- Zr5In7Ga5Sn3 (I4/m): r2SCAN shear modulus 40 GPa, E 104 GPa